compound; method; remark; log10(k_rev/s⁻¹) at 300 °C, per site at unit coverages
the reaction SiH3F* → SiH3* + F* on Ni/Si-terminated NiSi(010) (axes b < a < c); harmonic transition-state theory on rev-vdW-DF2; "this method missed its lab check on barriers; a pose with a barely broken bond is lower"; 3.2